{"formula": "monoclinic neodymium phosphate", "sg": "P2_1/c, no. 14", "xc": "MS2", "c33 [GPa]": 189, "c44 [GPa]": 53.6, "c66 [GPa]": 53.2}
{"formula": "orthorhombic heptachromium tricarbide", "xc": "PBEsol", "magnetic moment [Bohr magnetons per atom]": 0.00}